With DFT (PBE), we obtain for the ordered MgSe0.25Te0.75(010) surface (space group Cm) (11.3 Å thick layer) a mean nearest-neighbour distance of 2.675 Å, a film thickness (nucleus to nucleus) of 9.598 Å and a smallest interatomic separation of 2.511 Å.

Calculations on the Ba2SnO4(001) surface (space group I4/mmm) (13.4 Å thick layer) with DFT (PBEsol) yield an electron affinity of 1.4 eV.